When interstitial H near the interface of SiO2 on the polar faces of 4H-SiC (model 3) (5.0 Å into the 4H-SiC from interface 1, the Si face, (0001), of 4H-SiC against SiO2, bonded to 1 C + 1 Si at charge +1, bonded to 4 Si at charge -1) is calculated with r2SCAN (remark: one site in one model; shallow levels aren't counted; its depth differs with its charge), the favored charge state with the Fermi energy at the 4H-SiC VBM is 1 e and the equilibrium defect charge with E_F aligned to the bottom of the conduction band of 4H-SiC is -1 e.